DFT results

Measurements on Sn (I41/amd) find a bulk modulus of 52 GPa (commercial purity).
Task: estimate the r2SCAN meta-GGA result for β-elemental tin.
Answer: K0 54 GPa